When hexagonal AlHf₄C₂P (#187) is calculated with DFT-r2SCAN, the electron occupation of the 5d subshell per hafnium atom is 2.9, the electron occupation of the 3p subshell per aluminum atom is 2.3, the occupied Al 3p band center relative to the Fermi level is -2.11 eV, the electron occupation of the 2p subshell per carbon atom is 3.3, the occupied C 2p band center relative to the Fermi level is -3.34 eV and the electron occupation of the 3p subshell per phosphorus atom is 3.8. We ran DFT-r2SCAN on hexagonal SnBeTh (#194) and found that its electron occupation of the 6d subshell per thorium atom is 2.8, its occupied Th 6d band center relative to the Fermi level is -2.31 eV, its electron occupation of the 5f subshell per thorium atom is 0.4, its occupied Th 5f band center relative to the Fermi level is -1.91 eV, its electron occupation of the 5s subshell per tin atom is 1.0 and its occupied Sn 5s band center relative to the Fermi level is -8.51 eV. We ran DFT-r2SCAN on orthorhombic FeAg₂GeSe₄ (#31) and found that its electron occupation of the 4d subshell per silver atom is 9.8, its band center ε_4d − E_VBM of occupied Ag states is -3.65 eV, its electron occupation of the 3d subshell per iron atom is 6.4, its band center ε_3d − E_VBM of occupied Fe states is -3.08 eV, its electron occupation of the 4s subshell per germanium atom is 1.3 and its band center ε_4s − E_VBM of occupied Ge states is -9.94 eV. When rhombohedral PdF₃ (palladium trifluoride) (#167) is calculated with DFT-r2SCAN, the electron occupation of the 4d subshell per palladium atom is 7.9, the occupied Pd 4d band center relative to the Fermi level is -3.46 eV, the electron occupation of the 2p subshell per fluorine atom is 5.5 and the occupied F 2p band center relative to the Fermi level is -4.55 eV.